Calculations on MgCr3O6 in R3 with r2SCAN (remark: the magnetic order is undecided) yield a largest atomic magnetic moment of 2.23 μB, a magnetisation μ_0M of 0.00 T and a FM stabilisation energy against the most favourable competing order of -3.3 meV per magnetic atom.

With r²SCAN+rVV10, we obtain for Ti3O4F3 in Pmmm, No. 47 a largest atomic magnetic moment of 0.28 μB, a magnetisation μ_0M of 0.08 T, an absolute spin polarisation at the Fermi level of 83 % and a FM stabilisation energy against the most favourable competing order of 26 meV per magnetic atom.

With r2SCAN, we obtain for Be2MnO3 in Cc a largest atomic magnetic moment of 3.79 μB, a magnetisation μ_0M of 0.00 T and a FM stabilisation energy against the most favourable competing order of -223 meV per magnetic atom.

Calculations on Na2FeS2 in Ibam, No. 72 with r2SCAN yield a largest atomic magnetic moment of 3.28 μB, a magnetisation μ_0M of 0.00 T and a FM stabilisation energy against the most favourable competing order of -8 meV per magnetic atom.